Formula  Space group  System  Functional  Remark  Surface energy γ [J m⁻²]
G-phase Al16Ni7Ti6(111) surface  -  non-spin-polarized  r²SCAN  -  1.87
LaCsTe2(10-11) surface  R-3m  -  r²SCAN+rVV10  -  0.47
GaSiO3(11-20) surface  P-31m  -  r²SCAN  -  1.27
Ga2Ag2Te3S(20-1) surface  C2  -  r²SCAN+rVV10  -  0.47
wurtzite indium antimonide(10-13) surface  -  -  r²SCAN+rVV10  -  0.58
ZnGeTeO6  P312  (0001) surface  r²SCAN+rVV10  may be polar  2.06
Ba2GeTe4  Ama2  (110) surface  r²SCAN  -  0.29
Hg2Tl5Te5(201) surface  C2/m  -  r²SCAN+rVV10  -  0.33
BaY2MgO5  Pnma  (210) surface  r²SCAN  -  1.29
CuAl2-type NiZr2(312) surface  -  non-spin-polarized  r²SCAN  -  1.91
SrGeTeO6(2-1-12) surface  P312  -  r²SCAN  -  1.03
K3SiTe3(010) surface  C2/m  -  r²SCAN+rVV10  may be polar  0.48
GaFe10B3(111) surface  Fm-3m  -  r²SCAN  -  2.27
AlRu3Gd2(10-12) surface  P6_3/mmc  -  r²SCAN  -  1.68
Sn4Mn6YGe2(10-11) surface  P6/mmm  -  r²SCAN  -  1.05
PdNi2S4(110) surface  Imma  -  r²SCAN+rVV10  -  0.88
Sn4In2NiEr2(130) surface  Cmmm  non-spin-polarized  r²SCAN+rVV10  -  1.07
RuTa4(0001) surface  R-3m  -  r²SCAN  -  2.89
La2W3O12  C2/c  (11-1) surface  r²SCAN  -  0.53
Sn4InAg3Ba2(101) surface  P-4m2  -  r²SCAN  -  0.68
PtNi7Si8(02-1) surface  P-1  non-spin-polarized  r²SCAN  -  1.86
PdCaGe2(110) surface  Cmcm  -  r²SCAN  -  0.85
CIF3 (trifluoroiodomethane)  Cmce  (110) face  r²SCAN+rVV10  -  0.09
BiPd2Ca2(111) surface  Fdd2  -  r²SCAN  -  0.75